Calculated properties

| Formula | Space group | System | Method | Result |
|---|---|---|---|---|
| YHfIr2 | P4/mmm | - | vdW-DF | DOS near EF (about ±0.4 eV) 0.649 states/eV per atom |
| Ti3SnO | Cmcm | - | optPBE-vdW | DOS near EF (about ±0.4 eV) 0.817 states/eV per atom |
| Al2B2Sb3As | Cm | - | r²SCAN+rVV10 | DOS near EF (about ±0.4 eV) 0.090 states/eV per atom |
| Ti4PdS8 | C2/m | substitutional bromine on the sulfur site (Br_S) (site 1 of 3), 1 out of 16 | DFT-PBEsol | DOS near EF (about ±0.4 eV) 0.400 states/eV per atom |
| CaLaCo4 | F-43m | - | r²SCAN-L | DOS near EF (about ±0.4 eV) 1.165 states/eV per atom; spin polarisation in the vicinity of the Fermi level -58.65 %; highest spin magnetic moment among all atomic sites 1.305 μB |
| La2Ni2Zn | Immm | - | DFT-PBEsol | DOS near EF (about ±0.4 eV) 0.799 states/eV per atom |
| TaSi2 | P3212 | - | optB86b-vdW | DOS near EF (about ±0.4 eV) 0.300 states/eV per atom |
| Ca2PtAl3 | P63/mmc | - | DFT-PBEsol | DOS near EF (about ±0.4 eV) 0.367 states/eV per atom |
| CaMg4Rh | Pmma | - | HSEsol | DOS near EF (about ±0.4 eV) 0.442 states/eV per atom |
| PdNiGe | P4/nmm | substitutional magnesium on the nickel site (Mg_Ni), 1 out of 8 | DFT-r2SCAN | DOS near EF (about ±0.4 eV) 0.369 states/eV per atom |
| TaW3S8 | Imm2 | substitutional arsenic on the sulfur site (As_S) (site 4 of 4), 1 out of 16 | rev-vdW-DF2 | DOS near EF (about ±0.4 eV) 0.279 states/eV per atom |
| HfTa2Nb2C5 | C2/m | neutral carbon vacancy (V_C) (next to 1 Hf, 3 Nb and 2 Ta), 30 atoms/cell | DFT-HSE06 | DOS near EF (about ±0.4 eV) 0.274 states/eV per atom |
| Rh2Cu | P-3m1 | neutral copper vacancy (V_Cu), 27 atoms/cell | r²SCAN+D3(BJ) | DOS near EF (about ±0.4 eV) 1.184 states/eV per atom |
| Ir2AuZn4 | Cmmm | - | r²SCAN+D3(BJ)-ATM+SOC | DOS near EF (about ±0.4 eV) 0.306 states/eV per atom |
| SrRu2BGe2 | P4/mmm | - | TASK | DOS near EF (about ±0.4 eV) 0.334 states/eV per atom |
| TiNbWAl5 | P4/mmm | substitutional rhenium on the tungsten site (Re_W), 1 out of 4 | HISS | DOS near EF (about ±0.4 eV) 0.400 states/eV per atom |